Simulation summary

- ordered Ga0.5Al0.5As (space group C2, No. 5): PET-OMat-S (machine-learned potential) energy relative to the C222 ordering -0.335 meV atom⁻¹
- Hf3SnO8 (space group P-1, No. 2): r2SCAN energy relative to the C222 ordering -2.302 meV atom⁻¹
- ZrGe3O8 (space group P2/c, No. 13), P2/c ordered phase, 25% dissimilar pairs: PBEsol energy relative to the C222 ordering -19.01 meV atom⁻¹
- In3P2As (space group C222_1, No. 20): HSE06 (remark: doubtful: it includes the strain energy of another functional's geometry) energy relative to the C222 ordering -1.072 meV atom⁻¹